Computed values

1. InScS$_{3}$ in I4$_{1}$/amd, temperature: 600, bands: hse06, carriers: electrons, doping: 19: r2SCAN's bands fitted to HSE06's (with spin-orbit coupling) band-gap energy of the bands employed, from HSE06 with spin-orbit coupling (SOC) 2.41 eV
2. Al$_{2}$SiTe in I$\bar{4}$2d: r2SCAN's bands fitted to HSE06's (with spin-orbit coupling) band-gap energy of the bands employed, from HSE06 with spin-orbit coupling (SOC) 1.45 eV
3. InYO$_{3}$ in P6$_{3}$cm: r2SCAN's bands fitted to HSE06's (with spin-orbit coupling) band-gap energy of the bands employed, from HSE06 with spin-orbit coupling (SOC) 3.56 eV
4. Sb$_{2}$Te$_{3}$ in Pnma, temperature: 600, bands: hse06, carriers: electrons, doping: 19: r2SCAN's bands fitted to HSE06's (with spin-orbit coupling) band-gap energy of the bands employed, from HSE06 with spin-orbit coupling (SOC) 0.66 eV